lithium neodymium antimonide (Li$_3$NdSb$_2$) [P-3m1, trigonal], n-type carriers; HSE; thermopower S with 1e+18 carriers/cm³ at 600 K -23 uV/K; thermopower S with 1e+19 carriers/cm³ at 600 K -92 uV/K; thermopower S with 1e+20 carriers/cm³ at 600 K -166 uV/K; thermopower S with 1e+21 carriers/cm³ at 600 K -69 uV/K
terbium arsenide (TbAs) [Fm-3m, cubic]; r2SCAN + SOC (remark: The undoped crystal's own electrons and holes change the coefficient by 10 μV/K or more up to 10²⁰ per cm³ at 300 K, up to 10²¹ at 600 K and up to 10²¹ at 900 K, and the second set's often at heavier doping and lower temperature too. Those values, of which some even have their sign reversed, hang on the overlap, and on giving electrons and holes the same relaxation time. r2SCAN can close a real gap. In the DFT code and without spin-orbit coupling, HSE06 gives these bands no gap); 300 K intrinsic carrier concentration 3.2e+20 per cm³; 600 K intrinsic carrier concentration 3.3e+20 per cm³; 900 K intrinsic carrier concentration 3.6e+20 per cm³